Relaxed structures from a DFT study of C on As's site at the As core of the 30° Shockley partial in AlAs (F-43m)

They can include metastable forms and reference structures, such as a clean host or a free molecule. Learned potentials proposed many of the starting structures, and made any amorphous part.

The defect in the dipole's cell (Al288As287C, charge -1), relaxed in r2SCAN:
576
Lattice="21.4726 -19.6914 0.9582 20.3661 19.6914 -0.876 0 0 16.0645" pbc="T T T"
As 12.51 9.418 -0.382
Al 14.845 10.228 -0.257
Al 28.767 10.249 -0.309
As 17.206 6.142 -0.207
As 24.182 6.134 -0.176
Al 19.532 6.952 -0.174
Al 26.495 6.952 -0.231
As 19.512 9.412 -0.186
As 26.464 9.41 -0.232
Al 21.834 10.232 -0.181
As 14.878 12.693 -0.229
Al 17.211 13.51 -0.153
Al 24.159 13.525 -0.17
Al 17.252 3.686 -0.135
Al 24.25 3.675 -0.122
As 21.844 12.693 -0.143
As 17.281 15.971 -0.063
As 24.196 15.986 -0.09
Al 15.228 0.423 0.039
Al 22.064 0.397 0.025
Al 19.615 16.809 -0.038
As 12.989 -0.453 0.13
Al 26.909 -2.865 0.22
Al 13.01 -2.911 0.29
As 31.693 -3.6 0.369
Al 10.737 -6.274 0.483
Al 31.671 -6.088 0.472
As 10.766 -3.857 0.506
As 8.4 -7 0.601
Al 6.121 -2.81 0.752
Al 34.049 -2.821 0.827
As 6.208 -0.332 0.964
Al 3.946 0.474 0.981
As 41.287 -0.421 1.069
Al 38.988 0.411 1.131
As 34.215 -0.375 1.226
As 4.334 2.902 1.244
As 6.677 6.069 1.409
Al 34.549 3.75 1.476
As 34.586 6.201 1.513
As 32.239 3.023 1.634
Al 6.799 3.572 1.599
Al 8.987 6.928 1.563
Al 11.341 10.256 1.608
As 11.335 2.819 1.692
As 13.684 6.132 1.701
Al 29.953 7.013 1.659
As 29.936 9.46 1.68
As 9.547 -0.524 1.813
Al 13.677 3.674 1.798
Al 27.721 3.684 1.826
As 20.701 6.133 1.84
As 27.66 6.146 1.77
Al 16.017 6.946 1.788
Al 23.019 6.95 1.832
As 16.013 9.408 1.764
As 22.991 9.409 1.823
Al 18.342 10.226 1.82
Al 25.305 10.228 1.785
As 25.301 12.685 1.819
As 30.081 -0.429 1.918
As 18.443 2.861 1.888
As 25.417 2.859 1.891
Al 20.763 3.675 1.9
As 18.365 12.687 1.857
Al 20.689 13.513 1.875
Al 23.066 16.818 1.941
As 23.253 -0.424 2.035
Al 25.56 0.401 2.001
As 20.747 15.972 1.963
As 16.3 -0.414 2.1
Al 11.768 0.412 2.052
Al 18.601 0.408 2.051
As 18.769 -16.817 2.208
Al 21.089 -15.989 2.17
As 21.15 -13.528 2.247
Al 21.141 -6.152 2.249
As 21.08 -3.694 2.179
Al 16.435 -2.87 2.211
Al 23.398 -2.88 2.18
Al 16.53 -12.691 2.308
Al 23.479 -12.716 2.261
As 23.495 -10.252 2.282
As 16.532 -10.235 2.334
Al 18.848 -9.423 2.286
Al 25.827 -9.445 2.324
As 18.823 -6.965 2.269
As 25.815 -6.98 2.293
As 14.138 -3.704 2.313
As 28.098 -3.692 2.269
Al 30.422 -2.833 2.305
Al 32.215 0.669 2.302
Al 14.18 -6.161 2.355
Al 28.142 -6.152 2.363
Al 9.546 -2.939 2.424
As 30.494 -10.281 2.462
Al 11.892 -9.443 2.469
As 11.877 -6.994 2.504
As 32.84 -6.952 2.512
Al 7.241 -6.188 2.621
Al 35.183 -6.163 2.727
As 7.26 -3.74 2.679
As 35.243 -3.7 2.816
Al 7.552 0.841 2.841
Al 37.598 -2.886 2.912
As 2.851 -0.417 2.98
Al 0.563 0.422 3.038
As 37.824 -0.431 3.116
Al 35.522 0.373 3.216
C 7.768 2.828 3.231
As 35.67 2.857 3.445
Al 9.701 3.448 3.461
Al 33.432 6.999 3.542
As 10.116 5.97 3.566
As 12.488 9.371 3.635
Al 31.144 3.826 3.675
As 31.101 6.26 3.664
Al 12.444 6.874 3.682
Al 28.777 10.255 3.704
As 14.913 2.853 3.819
As 28.887 2.861 3.824
As 17.2 6.129 3.807
As 24.188 6.137 3.837
Al 19.527 6.947 3.842
Al 26.499 6.962 3.782
As 19.513 9.409 3.828
As 26.469 9.42 3.782
Al 14.822 10.209 3.76
Al 21.835 10.233 3.835
As 14.861 12.682 3.789
Al 24.173 13.533 3.842
As 21.941 2.857 3.916
Al 17.248 3.671 3.875
Al 24.25 3.678 3.891
As 21.854 12.697 3.871
Al 17.196 13.503 3.866
As 24.243 16.001 3.915
As 26.687 -0.423 4.044
Al 22.09 0.401 4.032
Al 28.992 0.381 3.962
As 17.26 15.965 3.962
Al 19.593 16.803 3.981
As 19.791 -0.421 4.052
Al 15.067 0.407 4.073
As 22.234 -16.81 4.171
Al 17.609 -15.996 4.231
Al 24.576 -15.998 4.171
As 17.606 -3.696 4.215
As 24.576 -3.702 4.211
Al 19.913 -2.876 4.179
Al 26.898 -2.872 4.244
As 12.737 -0.424 4.194
As 17.671 -13.529 4.302
As 24.641 -13.53 4.264
Al 19.989 -12.709 4.262
Al 26.988 -12.725 4.334
As 27 -10.253 4.344
As 20.003 -10.246 4.292
Al 22.327 -9.432 4.286
As 15.353 -6.974 4.346
As 22.308 -6.971 4.266
Al 17.662 -6.153 4.28
Al 24.635 -6.162 4.288
Al 12.953 -2.872 4.306
As 13.067 -10.249 4.445
Al 15.375 -9.427 4.355
Al 29.332 -9.43 4.447
As 29.346 -6.95 4.395
As 31.708 -3.59 4.38
Al 10.685 -6.13 4.494
Al 31.676 -6.082 4.485
As 10.639 -3.64 4.511
As 8.392 -6.983 4.615
Al 6.201 -2.83 4.71
Al 34.087 -2.851 4.829
As 6.482 -0.354 4.795
Al 4.12 0.434 4.937
Al 32.284 0.668 4.891
Al 6.807 3.516 4.901
As 41.219 -0.424 5.098
Al 38.925 0.413 5.168
As 4.361 2.877 5.162
As 34.424 -0.442 5.26
As 6.68 6.028 5.329
Al 34.572 3.755 5.479
As 34.594 6.205 5.533
Al 8.98 6.904 5.523
As 11.279 2.766 5.595
Al 11.337 10.252 5.615
As 32.281 3.001 5.655
As 13.664 6.093 5.713
Al 29.947 7.021 5.689
As 29.933 9.465 5.7
Al 13.639 3.62 5.768
Al 27.712 3.687 5.816
As 27.655 6.149 5.783
Al 16.001 6.927 5.796
Al 23.02 6.947 5.845
As 16.007 9.394 5.775
As 22.989 9.405 5.838
Al 18.337 10.218 5.831
Al 25.303 10.221 5.8
As 25.293 12.677 5.839
As 18.448 2.859 5.896
As 25.408 2.859 5.904
Al 20.767 3.674 5.913
As 20.702 6.131 5.854
As 18.366 12.681 5.867
Al 20.69 13.511 5.884
Al 23.077 16.821 5.935
As 30.276 -0.363 5.96
Al 18.613 0.406 6.034
Al 25.527 0.401 6.033
As 20.755 15.972 5.965
As 16.318 -0.421 6.052
As 23.229 -0.427 6.064
As 18.755 -16.816 6.227
Al 21.079 -15.988 6.186
As 21.076 -3.695 6.203
Al 16.434 -2.875 6.21
Al 23.393 -2.882 6.201
As 21.145 -13.525 6.263
Al 16.536 -12.687 6.326
Al 23.474 -12.708 6.262
As 23.496 -10.244 6.297
Al 18.848 -9.422 6.306
Al 25.829 -9.436 6.34
As 18.821 -6.964 6.292
As 25.823 -6.969 6.311
Al 21.139 -6.153 6.27
As 14.138 -3.713 6.29
As 28.124 -3.67 6.282
Al 30.452 -2.796 6.317
Al 11.629 0.416 6.272
As 16.533 -10.232 6.357
As 11.878 -7.002 6.448
Al 14.183 -6.168 6.354
Al 28.153 -6.137 6.378
As 30.493 -10.299 6.47
Al 11.892 -9.448 6.452
As 32.836 -6.955 6.525
Al 7.23 -6.194 6.642
Al 9.536 -3.001 6.649
As 7.225 -3.745 6.72
Al 35.177 -6.164 6.751
As 35.229 -3.7 6.856
Al 37.582 -2.88 6.939
As 2.889 -0.406 6.915
Al 0.59 0.423 6.999
Al 7.365 0.458 6.971
As 37.772 -0.42 7.176
As 7.769 2.879 7.194
As 9.531 -0.604 7.275
Al 35.472 0.435 7.305
As 35.67 2.895 7.475
Al 10.149 3.575 7.585
As 10.162 6.068 7.582
Al 33.426 7.008 7.558
As 12.508 9.41 7.648
Al 31.122 3.763 7.668
As 31.109 6.216 7.671
Al 12.486 6.929 7.695
Al 28.764 10.247 7.721
As 14.927 2.856 7.811
As 28.853 2.886 7.831
As 17.203 6.137 7.818
Al 26.494 6.95 7.801
As 19.508 9.407 7.843
As 26.461 9.407 7.799
Al 14.842 10.223 7.773
Al 21.829 10.225 7.85
As 14.877 12.689 7.801
Al 29.027 0.434 7.913
As 21.938 2.854 7.934
Al 17.253 3.681 7.877
Al 24.25 3.674 7.91
As 24.181 6.132 7.855
Al 19.529 6.948 7.854
As 21.834 12.684 7.888
Al 17.21 13.509 7.878
Al 24.148 13.507 7.859
As 24.175 15.965 7.936
As 26.726 -0.413 8.031
As 17.282 15.97 7.968
Al 19.617 16.809 7.991
Al 24.628 -15.994 8.138
As 19.754 -0.417 8.076
Al 15.221 0.419 8.065
Al 22.063 0.397 8.058
As 22.274 -16.809 8.161
As 17.587 -3.69 8.234
As 24.585 -3.696 8.226
Al 19.898 -2.873 8.197
As 12.98 -0.459 8.152
Al 17.616 -15.989 8.256
As 17.675 -13.525 8.321
As 24.644 -13.535 8.26
Al 26.996 -12.779 8.288
Al 19.993 -12.707 8.28
As 27.007 -10.293 8.341
As 20.008 -10.245 8.309
Al 22.33 -9.431 8.303
As 22.313 -6.97 8.283
Al 24.639 -6.158 8.304
Al 17.65 -6.149 8.298
Al 13.009 -2.918 8.316
Al 26.908 -2.865 8.253
Al 15.364 -9.423 8.373
As 15.336 -6.965 8.367
As 29.342 -6.963 8.409
As 31.693 -3.601 8.4
As 13.046 -10.226 8.463
Al 29.331 -9.445 8.453
Al 10.741 -6.303 8.505
Al 31.67 -6.09 8.5
As 10.775 -3.894 8.517
As 8.395 -7.001 8.628
Al 6.108 -2.886 8.752
Al 34.049 -2.821 8.858
As 6.158 -0.418 8.902
Al 3.919 0.448 8.993
As 41.292 -0.419 9.096
Al 38.991 0.411 9.16
As 4.252 2.889 9.228
Al 6.616 3.679 9.243
As 34.216 -0.376 9.259
As 6.66 6.138 9.389
Al 34.551 3.751 9.511
As 34.586 6.202 9.548
Al 9.006 6.922 9.562
Al 11.345 10.261 9.633
As 11.43 2.816 9.672
As 32.241 3.023 9.668
As 13.698 6.136 9.728
Al 29.951 7.016 9.692
As 29.932 9.464 9.713
As 9.597 -0.612 9.804
Al 13.749 3.674 9.8
As 27.659 6.146 9.803
Al 16.028 6.951 9.815
As 16.019 9.413 9.794
Al 25.304 10.224 9.816
As 30.081 -0.43 9.95
As 18.44 2.861 9.911
As 25.414 2.859 9.924
Al 20.761 3.674 9.928
Al 27.72 3.684 9.859
As 20.699 6.132 9.87
Al 23.017 6.948 9.863
As 22.989 9.406 9.854
Al 18.346 10.228 9.85
As 18.366 12.689 9.888
As 25.297 12.68 9.851
Al 20.689 13.513 9.907
Al 25.558 0.401 10.034
As 20.746 15.973 9.994
Al 23.067 16.811 9.974
As 16.295 -0.413 10.13
As 23.253 -0.425 10.068
Al 11.785 0.409 10.087
Al 18.598 0.409 10.082
As 18.782 -16.816 10.235
Al 21.107 -15.991 10.189
As 21.079 -3.694 10.213
Al 16.432 -2.869 10.243
Al 23.397 -2.881 10.215
As 21.155 -13.53 10.275
Al 16.531 -12.691 10.342
Al 23.483 -12.72 10.277
As 23.499 -10.257 10.31
Al 25.833 -9.458 10.342
Al 18.848 -9.424 10.32
As 18.823 -6.965 10.303
As 25.818 -6.99 10.322
Al 21.141 -6.153 10.283
As 14.134 -3.703 10.345
As 28.099 -3.695 10.3
Al 30.422 -2.834 10.336
Al 32.215 0.668 10.334
As 16.532 -10.234 10.368
Al 14.177 -6.161 10.388
Al 28.143 -6.156 10.393
Al 9.565 -3.008 10.446
As 30.497 -10.286 10.49
Al 11.891 -9.444 10.504
As 11.875 -6.996 10.541
As 32.841 -6.948 10.541
Al 7.238 -6.194 10.653
As 7.253 -3.746 10.714
Al 35.185 -6.16 10.757
As 35.245 -3.698 10.847
Al 7.505 0.423 10.791
Al 37.601 -2.884 10.943
As 2.853 -0.418 11.015
As 37.829 -0.428 11.148
Al 0.562 0.421 11.069
Al 35.526 0.374 11.248
As 7.812 2.836 11.291
As 35.678 2.858 11.476
Al 10.184 3.589 11.617
As 10.18 6.075 11.61
Al 33.431 7.002 11.577
Al 31.143 3.826 11.707
As 31.1 6.262 11.696
Al 12.506 6.937 11.716
As 12.512 9.416 11.667
Al 28.774 10.26 11.739
As 17.206 6.134 11.839
Al 26.498 6.963 11.815
As 26.468 9.421 11.815
Al 14.845 10.233 11.792
As 14.871 12.7 11.821
As 14.935 2.859 11.855
As 21.935 2.858 11.949
As 28.886 2.86 11.856
Al 17.265 3.674 11.908
Al 24.246 3.678 11.924
As 24.186 6.137 11.87
Al 19.531 6.949 11.874
As 19.514 9.409 11.86
Al 21.835 10.23 11.867
As 21.849 12.692 11.904
Al 17.205 13.513 11.899
Al 24.166 13.52 11.876
Al 28.992 0.38 11.994
As 17.266 15.973 11.995
As 24.224 15.983 11.954
Al 19.599 16.808 12.016
As 19.789 -0.418 12.084
As 26.687 -0.425 12.075
Al 15.075 0.412 12.108
Al 22.088 0.402 12.064
As 22.24 -16.81 12.203
Al 24.575 -15.986 12.211
As 17.604 -3.694 12.248
As 24.578 -3.71 12.243
Al 19.911 -2.874 12.212
As 12.741 -0.422 12.23
Al 17.621 -15.997 12.262
As 17.677 -13.531 12.333
As 24.636 -13.527 12.296
Al 19.996 -12.713 12.294
As 20.008 -10.25 12.324
Al 22.332 -9.438 12.318
As 22.31 -6.976 12.298
Al 17.661 -6.151 12.313
Al 24.639 -6.173 12.321
Al 12.953 -2.874 12.341
Al 26.898 -2.874 12.276
Al 26.974 -12.725 12.355
As 27.003 -10.256 12.374
Al 15.374 -9.426 12.388
As 15.351 -6.972 12.38
As 29.348 -6.953 12.426
As 31.709 -3.59 12.412
As 13.066 -10.246 12.482
Al 29.336 -9.433 12.476
Al 10.684 -6.131 12.535
Al 31.677 -6.081 12.515
As 10.639 -3.641 12.557
As 8.388 -6.977 12.654
Al 6.181 -2.879 12.773
Al 34.088 -2.85 12.86
As 6.449 -0.417 12.88
Al 32.284 0.668 12.923
Al 4.107 0.418 12.988
As 41.228 -0.419 13.135
Al 38.931 0.414 13.202
As 34.426 -0.441 13.291
As 4.281 2.874 13.253
Al 6.632 3.67 13.347
As 6.672 6.133 13.411
Al 34.574 3.755 13.508
As 34.595 6.205 13.564
Al 9.011 6.929 13.592
As 11.39 2.795 13.717
As 32.283 3.001 13.685
Al 29.947 7.023 13.721
As 29.933 9.468 13.733
Al 11.345 10.266 13.651
Al 13.727 3.655 13.834
Al 27.71 3.688 13.848
As 13.689 6.122 13.754
As 27.655 6.15 13.816
Al 16.022 6.945 13.833
As 16.017 9.408 13.809
Al 25.305 10.225 13.835
As 18.444 2.864 13.94
As 25.407 2.859 13.936
As 20.702 6.134 13.889
Al 23.02 6.949 13.879
As 22.991 9.407 13.872
Al 18.346 10.226 13.866
As 18.37 12.688 13.901
As 25.296 12.681 13.874
Al 20.694 13.515 13.92
As 30.277 -0.364 13.992
Al 20.765 3.676 13.95
As 20.757 15.975 14.002
Al 23.078 16.823 13.981
As 16.32 -0.417 14.087
As 23.229 -0.428 14.095
Al 18.616 0.41 14.068
Al 25.526 0.4 14.064
Al 21.093 -15.99 14.23
As 21.076 -3.696 14.233
Al 16.434 -2.873 14.245
Al 23.394 -2.884 14.231
As 18.765 -16.815 14.262
As 21.15 -13.528 14.298
Al 23.478 -12.712 14.31
As 23.5 -10.249 14.332
Al 18.85 -9.423 14.337
As 18.822 -6.965 14.323
As 25.827 -6.98 14.346
Al 21.14 -6.155 14.3
As 14.136 -3.709 14.326
As 28.124 -3.672 14.313
Al 30.453 -2.797 14.349
Al 11.645 0.404 14.314
Al 16.538 -12.688 14.356
As 16.534 -10.232 14.388
Al 25.836 -9.451 14.383
Al 14.182 -6.164 14.389
Al 28.154 -6.14 14.411
As 30.499 -10.281 14.508
Al 11.89 -9.441 14.489
As 11.875 -6.991 14.492
As 32.838 -6.945 14.559
Al 7.232 -6.185 14.689
Al 9.532 -2.971 14.696
Al 35.181 -6.157 14.785
As 7.227 -3.734 14.788
As 35.23 -3.695 14.889
Al 37.583 -2.877 14.971
As 2.896 -0.405 14.972
Al 0.595 0.423 15.045
Al 7.359 0.474 15.042
As 37.773 -0.418 15.207
As 9.533 -0.566 15.326
Al 35.472 0.435 15.336
As 7.767 2.883 15.425
As 35.669 2.894 15.505
As 10.165 6.085 15.639
Al 33.426 7.008 15.588
Al 10.155 3.595 15.654
Al 31.122 3.762 15.698
As 31.11 6.215 15.701
Al 12.49 6.94 15.734
Al 29.028 0.434 15.945
As 14.922 2.864 15.891
As 28.853 2.886 15.861
As 21.938 2.854 15.968
As 19.755 -0.417 16.108
As 26.726 -0.413 16.062
As 22.268 -16.81 16.224
Al 19.9 -2.873 16.228
Al 17.616 -15.989 16.287
Al 24.621 -15.997 16.258
As 24.643 -13.535 16.313
Al 19.993 -12.707 16.315
As 20.008 -10.245 16.34
Al 22.331 -9.432 16.337
As 22.314 -6.97 16.314
Al 24.64 -6.158 16.335
Al 17.651 -6.149 16.329
As 17.589 -3.69 16.265
As 24.585 -3.697 16.256
As 17.676 -13.525 16.352
Al 26.993 -12.777 16.405
As 27.008 -10.291 16.403
Al 15.365 -9.423 16.404
As 15.338 -6.965 16.398
As 29.342 -6.958 16.444
As 13.048 -10.227 16.495
Al 29.331 -9.439 16.496
